Sc4Nb4F27 (P-1) was studied in r²SCAN, where its volume per atom equals 13.8 Å^3/atom.
Within r2SCAN+rVV10, BaLa₃Sb₃ (R3c, rhombohedral) is found to have a volume per atom of 34.1 Å^3/atom.
Within r2SCAN+rVV10, Ni₂₆Bi₁₅S₁₆ (P1, triclinic) is found to have a volume per atom of 17.6 Å^3/atom.
Within r²SCAN, A15 triniobium aluminide (Pm3̄n, cubic) is found to have a volume per atom of 17.4 Å^3/atom.